Computed values

At the PET-OMat-S (machine-learned potential) level, a neutral phosphorus-site vacancy in ordered In0.25Ga0.25Al0.5P (I-4) (relative to the pure elements, supercell of 32 atoms) shows a ΔE_f of 3.03 eV. According to DFT-r2SCAN, the (100) surface of Ru2Rh3Pt4 (C2/m) (5.5 Å film) has a calculated E_g of 0.00 eV. According to vdW-DF-C09, a neutral sodium-site vacancy (16-fold site) in Sn12SrNa10 (I-43m) (simulation box of 46 atoms) has a calculated largest eigenvalue gap in the neighborhood of the Fermi level of 0.675 eV and a calculated E_LUMO − E_HOMO of 0.000 eV. According to DFT (LDA), Ga9Ca2Sr (R-3m) has a near-Fermi-level density of states (DOS, window half-width ≈ 0.4 eV) of 0.405 states/eV per atom.